Computed values

Task: estimate the phonons alone in r2SCAN, at 300 K result for Sc3Se4 (Pm-3m) (spin-orbit: if heavy).
Answer: ρ_ph(300 K) from r2SCAN with any SOC correction 29.48 μΩ-cm and r2SCAN electron mean free path at room temperature, including any spin-orbit correction 9.1 nm

Q: What does phonons alone in r2SCAN, at 300 K give for N2ScTi (No. 141) (spin-orbit: if heavy)?
A: The ρ_ph(300 K) from r2SCAN with any SOC correction is 23.21 μΩ-cm and the r2SCAN electron mean free path at room temperature, including any spin-orbit correction is 4.8 nm.

Q: What does phonons alone in r2SCAN, at 300 K give for GeNi (No. 194) (spin-orbit: if heavy)?
A: The ρ_ph(300 K) from r2SCAN with any SOC correction is 16.66 μΩ-cm and the r2SCAN electron mean free path at room temperature, including any spin-orbit correction is 5.3 nm.

Q: What does the Boltzmann equation for a metal (on r2SCAN's electron-phonon coupling, with PBEsol's spin-orbit correction) give for Mo2Ta (No. 139) (spin-orbit: if heavy)?
A: The ρ_ph(300 K) from r2SCAN with any SOC correction is 4.42 μΩ-cm, the r2SCAN electron-phonon resistivity at room temperature in the lowest-resistivity direction, including any SOC correction is 4.04 μΩ-cm, the ρ_max/ρ_min over directions (r2SCAN, SOC-corrected where applicable) is 1.34, the electron mean free path at room temperature is 22.8 nm, the τ_Drude (300 K, r2SCAN, SOC-corrected where applicable) is 24.3 fs and the electrical resistivity of a square nanowire 8 nm wide at room temperature (r2SCAN, with any SOC correction) is 16.6 μΩ-cm.